Calculated properties

At the RPBE on rescaled r2SCAN geometries level, a freestanding 0.7 nm thick membrane with (110) surface orientation, made of TiAl in #123 (indices of the four-atom cell, 5 atomic layers, both faces Al-terminated) (remark: not checked against measurements) shows an excess energy over the bulk crystal (0 K, surplus atoms referred to Al metal) of 0.340 eV/atom and an excess energy per nominal surface area (0 K, surplus atoms referred to Al metal) of 1.17 J/m².
At the r2SCAN ΔSCF on r2SCAN+rVV10 geometries level, a C atom (in C7H6O; bonded to H and 2 C; one of 5 alike) of reacted benzaldehyde (inserted into a surface Si-Si bond) on Si(100)(2×1) with 0.5 ML OH and 0.5 ML H paired on each dimer, with OH confined to one side of the row (coverage 0.85 per nm²) (remark: its lab check passed, but had no case like this; other products may be lower) shows a core-level C 1s binding energy (from the vacuum level of the adsorbate-free surface, calibrated to one measured line) of 289.00 eV.
At the r2SCAN level, an O atom (bonded to 3 In and 1 Zn; 3.13 Å from the defect) at an O vacancy (charge +2; the missing O was bonded to 1 In, 1 Ga and 2 Zn; nearest metals Ga at 1.9 Å, In at 2.1 Å, Zn at 2.5 Å, Zn at 2.5 Å and In at 3.7 Å) in amorphous phase of InGaZnO4 (3 K/ps quench) (remark: such values missed their lab check; a learned potential made the glass) shows a quadrupole coupling C_Q of ¹⁷O of 1.55 MHz and a field-gradient asymmetry η of 0.89.
According to DD-RSH-CAM, the Co_Hf defect in monoclinic HfO2 has a distance from the Co atom to its nearest neighbour, O (charge +1) of 1.86 Å, a displacement of the Co atom from the lattice site (charge +1) of 0.34 Å, a distance from the Co atom to its nearest neighbour, O (charge 0) of 1.85 Å, a displacement of the Co atom from the lattice site (charge 0) of 0.34 Å, a distance from the Co atom to its nearest neighbour, O (charge -1) of 1.88 Å and a displacement of the Co atom from the lattice site (charge -1) of 0.21 Å.
At the rev-vdW-DF2//r2SCAN+rVV10 level, the reaction C2H3O2* → CH3* + CO2 at a full inhibitor layer of acetic acid (bound by AcOH → C2H3O2* + ½ H2; 6.7 per nm²) on bare Cu(111) (1.48 nm² cell) (remark: r2SCAN+rVV10 missed its lab check on layers' densities and losses) shows a reaction energy (to the separated products) of 0.91 eV.
According to RPBE ΔSCF on r2SCAN+rVV10 geometries, a Cl atom (in Cl2Ti; bonded to Ti, and to Mo of the surface; one of 2 alike) of reacted TiCl4 (split into Cl2Ti (on Mo) and 2 × Cl (on Mo)) on clean Mo(110) (coverage 0.89 per nm²) (remark: its lab check passed, but had no case like this; other products may be lower) has a core-level Cl 2p3/2 binding energy (from the Fermi level, calibrated to one measured line) of 199.00 eV.
At the PBEsol on rescaled r2SCAN geometries level, a freestanding [110]-oriented nanowire, 0.8 nm in diameter, of RhAl in #221 (16 atoms per repeat, as Al8Rh8) shows a density of states at the Fermi level of 0.364 states/(eV atom).
At the r2SCAN + Landauer transport level, the [1-100]-tilt symmetric grain boundary on (1 1 -2 10) in hcp-Ru (remark: this method missed its lab check; may not be converged) shows a specific resistance of 0.753 fΩ m², a mean electron reflection probability of 56.7 % and a Landauer conductance per area of 0.7527 ×10¹⁵ S/m².
According to optB88-vdW on rev-vdW-DF2 geometries, an ordered monolayer of the amine C8H19N (R-NH2 → RNH2*, R = octyl) on bare α-Al2O3(0001) (5.11 molecules per nm², 1 per cell) (remark: not checked against measurements) has a reaction energy per molecule (from the uncoated surface and the gas, negative if favourable) of -2.39 eV.
According to PBE0-D3(BJ)//ωB97X-D3(BJ), the gas-phase dissociative ionization e⁻ + Si(NMe2)2(OH) → Si(NMe2)(OH) + NMe2⁺ + 2 e⁻ (remark: not checked against measurements; a ground state's spin is unsure; the ion is taken intact, though it has a lower isomer) has a thermochemical threshold energy at 0 K of 10.59 eV.
At the ωB97M-V/C-PCM//B3LYP-D4 level, the reaction in which ClO⁻ in water oxidizes the silicon–silicon bond of the Si model cluster SiH(SiH3)2-SiH3 (3 further explicit waters, etchant at 1 mol/L, one-step oxidation) (remark: this method missed its lab check) shows a Gibbs energy of the reactant complex relative to the separated reactants (25 °C) of 36.8 kJ/mol, a Gibbs energy of the transition state relative to the separated reactants (2 Si-O bonds form, Si-Si breaks and O-Cl breaks, 25 °C) of 57.0 kJ/mol and a Gibbs energy of the product complex relative to the separated reactants (25 °C) of -449.8 kJ/mol.
According to HSE06, Y on Hf's site in a stack of monoclinic HfO2(001) between Ti3AlC(001) electrodes (2.9 Å from the electrode's outer plane at interface 1, at a site bonded to 6 O, 7.5×10¹³ per cm²) (remark: one site in one model; run without spin; a hybrid's energy for a metal is a doubtful reference; not checked against measurements) has a formation energy at the electrode's Fermi level (against hcp Y and hcp Hf) of -1.39 eV.
According to r2SCAN, an O atom (bonded to 3 In; 1.93 Å from the defect) at an O vacancy (charge +2; the missing O was bonded to 4 In; nearest metals In at 1.9 Å, In at 2.3 Å, In at 2.6 Å, In at 2.8 Å and In at 3.0 Å) in amorphous In2O3 (remark: not checked against measurements; a learned potential made the glass; without the cell's charged background, about 0.2 eV higher per unit of positive charge; with the core hole its sign may differ) has an initial-state O 1s binding-energy shift (relative to its element's mean in the defect-free film) of 0.22 eV and an initial-state O 1s binding-energy shift (relative to the same atom without the defect) of 0.40 eV.
According to DD-r2SCAN, the V_Ga defect in β-Ga2O3 in #12 (on the Ga site with 4 O neighbours at a mean 1.84 Å, net spin 1 μB at charge 0 and 2 μB at charge -1, in a metastable form at charge 0) (remark: one charge is never the lowest (negative U); may be a broken-symmetry spin state) has a transition level above valence band (0/-1) of 1.89 eV and a transition level below conduction band (0/-1) of 3.65 eV.
At the HSE06-D3//r2SCAN+rVV10 level, acetic acid adsorbed on a free monolayer of WSe2 (coverage 0.66 per nm², intact) (remark: not checked against measurements) shows an adsorption energy (negative if bound) of -0.40 eV.
At the ωB97M-V//r2SCAN+rVV10 level, the etch step HF(g) → F (on 1 Ti) + H (on 1 O) (HF splitting its H-F bond, starting over Ti and O) on fluorinated anatase TiO2(001), with 4.7 terminal F per nm² (1.28 nm² cell) (remark: not checked against measurements) shows an activation barrier (from the adsorbed state) of 0.11 eV, a transition-state energy (relative to the separated reactants) of -0.21 eV, a reverse barrier of 0.67 eV and an overall barrier (largest rise from any state to a later one) of 0.11 eV.